Computed values

## VS2IBr (space group P-1, no. 2)
DD-PBE0+SOC results
computed energy band gap: 1.81 eV

## NaLaVO4 (space group P4/nmm, no. 129), -1.5% axial strain in the [001] direction
HSE06 results
remark: not the ground state
net magnetic moment μ: 0.14 μB per atom

## Hg3PI3 (space group Pm)
HSE06 results
computed direct band gap: 1.469 eV

## Ca2GaSbO6 (space group C2/m, no. 12)
SevenNet-0+D3(BJ) (machine-learned potential) results
remark: without LO-TO splitting
maximum zone-center phonon frequency (no LO-TO splitting): 748 cm⁻¹

## VIr2Zn (space group P4/mmm, no. 123)
LDA results
remark: without LO-TO splitting
maximum zone-center phonon frequency (no LO-TO splitting): 306 cm⁻¹

## HfVInC (space group P-3m1, no. 164)
PET-OMAD-S (machine-learned potential) results
remark: without LO-TO splitting
maximum zone-center phonon frequency (no LO-TO splitting): 657 cm⁻¹

## FeIr2Al3 (space group P4/mmm, no. 123)
BEEF-vdW results
mean atomic volume: 13.1 Å3/atom

## La3Zn2 (space group I4/mmm, no. 139)
HISS results
mean atomic volume: 29.9 Å3/atom